Computed values

| formula | space group | case | theory | surface energy σ [J/m^2] |
|---|---|---|---|---|
| O2-LCO (11-20) surface | P6₃mc, hexagonal | 7.0-Å-thick slab | MACE-MPA-0 (machine-learned potential) | 1.37 |